At the PBE+D3(BJ) level, P4Te3 (space group R-3m) shows a density of states within about 0.4 eV of the Fermi level of 0.277 states/eV per atom. According to GGA-PBEsol, N substituting for O (3-fold site) in Pt2GeCO2 (space group Pc) (1 in 8) (remark: doubtful) has a mean distance from the doped site to its nearest neighbour of 1.873 Å. According to GGA-PBEsol, Y substituting for Zr in rutile-type ZrO2 (space group P42/mnm) (1 in 8) has a lattice constant a of 4.891 Å, a lattice constant c of 3.269 Å, a mean distance from the doped site to its 6 nearest neighbours of 2.226 Å and a change in volume per atom of 2.557 %. According to HSE06, the (110) face of Nowotny–Juza LiCdAs (8.9-Å-thick slab) has a calculated smallest direct gap of 1.185 eV. At the PET-OMat-S (machine-learned potential) level, the (010) face of ordered In₀.₆Al₀.₂Ga₀.₂P (space group #8) (6.0-Å-thick slab) shows a surface energy of 0.69 J/m2. According to LDA, the (110) face of ordered Hf₀.₅Zr₀.₅C (space group #123) (4.6-Å-thick slab) has a work function of 3.29 eV. At the GGA-PBEsol level, the (100) face of NbReSi₄ (niobium rhenium silicide) (space group #12) (15.9-Å-thick slab) (remark: doubtful: it includes the strain energy of another functional's geometry) shows a surface energy of 2.38 J/m2. At the HSE06@PBE level, a thin film exposing the (010) face of PbCO₃ (t ≈ 8 Å, outermost O atoms replaced with Se) shows an electron affinity of 2.96 eV. At the PET-OMat-S (machine-learned potential) level, the (11-20) face of K₂PtC₂ (potassium platinum carbide) (space group #164) (10.2-Å-thick slab) shows a surface energy of 0.30 J/m2. According to WC, substitutional Pb on the Ga site (Pb_Ga) in ordered CuIn₀.₅Ga₀.₅Se₂ (space group #82) (1 of 4 replaced) has a calculated gap between filled and empty levels of 0.000 eV. According to r²SCAN, the (100) face of ThSb₂ (thorium antimonide) (space group #129) (8.7-Å-thick slab) has a mean distance to the nearest neighbour of 3.106 Å, a distance between the film's outermost nuclei of 7.584 Å and a shortest distance between two atoms of 3.058 Å. At the HSE06@PBE level, the (10-10) face of wurtzite InP (space group #186) (3.6-Å-thick slab) shows an electron affinity of 3.26 eV. In experiments on InP (F-43m), the electron affinity is 4.5 eV.